With GGA-PBEsol, we obtain for the band of the torsion of OH bonded to Si (the lower in wavenumber of 2 such; one mode per cell) at the reacting site after the step O-H* + SiMe3(OEt) → O-SiMe2(OEt)* + CH4 on amorphous SiO2 with 4.1 OH per nm² (1.5 nm² cell) (remark: not checked against measurements; one small patch, and a learned potential made the glass; the product may have lower forms) an absolute IR intensity A per cell (E-field perpendicular to the surface) of 19 km/mol.